When GaSiO3 (space group C2/c) is calculated with r2SCANh (remark: without LO-TO splitting), the highest phonon wavenumber at q = 0 (without LO–TO splitting) is 1133 1/cm. We ran HSE06 on fergusonite lutetium niobate (space group C2/c) (remark: without LO-TO splitting) and found that its highest phonon wavenumber at q = 0 (without LO–TO splitting) is 832 1/cm. When Ti3Sn7O20 (space group Cmmm) is calculated with r2SCANh (remark: without LO-TO splitting), the highest phonon wavenumber at q = 0 (without LO–TO splitting) is 792 1/cm. When Ga27As25N2 (space group P1) is calculated with r²SCAN (remark: without LO-TO splitting), the highest phonon wavenumber at q = 0 (without LO–TO splitting) is 506 1/cm. When thortveitite (scandium disilicate) is calculated with r²SCAN (remark: without LO-TO splitting), the highest phonon wavenumber at q = 0 (without LO–TO splitting) is 1159 1/cm. We ran r2SCANh on ordered Hf0.875Ti0.125O2 (space group P-1) (remark: without LO-TO splitting) and found that its highest phonon wavenumber at q = 0 (without LO–TO splitting) is 804 1/cm. We ran HSEsol on ordered Hg0.5Cd0.5Te (space group R3m) (remark: without LO-TO splitting) and found that its highest phonon wavenumber at q = 0 (without LO–TO splitting) is 147 1/cm. When nickel manganese scandium oxide (NiMnSc2O6) (space group P2_1/c) is calculated with r2SCAN+U (remark: without LO-TO splitting), the highest phonon wavenumber at q = 0 (without LO–TO splitting) is 672 1/cm. When magnesium nickel oxide (Mg3NiO4) (space group Pm-3m) is calculated with r2SCAN+U (remark: without LO-TO splitting), the highest phonon wavenumber at q = 0 (without LO–TO splitting) is 537 1/cm. We ran r2SCANh on Li3Sb2(BO3)3 (space group P2_1/c) (remark: without LO-TO splitting) and found that its highest phonon wavenumber at q = 0 (without LO–TO splitting) is 1433 1/cm. When Ti3GeO8 (space group C222) is calculated with HSE06 (remark: without LO-TO splitting), the highest phonon wavenumber at q = 0 (without LO–TO splitting) is 844 1/cm. We ran HSE06 on beta-lithium metatitanate (remark: without LO-TO splitting) and found that its highest phonon wavenumber at q = 0 (without LO–TO splitting) is 755 1/cm. We ran r²SCAN on RbAgO (space group I4/mmm) (remark: without LO-TO splitting) and found that its highest phonon wavenumber at q = 0 (without LO–TO splitting) is 500 1/cm. When Cu2AlBS4 (space group I-4) is calculated with HSEsol (remark: without LO-TO splitting), the highest phonon wavenumber at q = 0 (without LO–TO splitting) is 653 1/cm. When calcium cadmium oxide (CaCdO2) (space group Pmma) is calculated with HSE06 (remark: without LO-TO splitting), the highest phonon wavenumber at q = 0 (without LO–TO splitting) is 467 1/cm. When thallium platinum tin sulfide (Tl2Pt3SnS6) (space group P-3m1) is calculated with r²SCAN (remark: without LO-TO splitting), the highest phonon wavenumber at q = 0 (without LO–TO splitting) is 342 1/cm.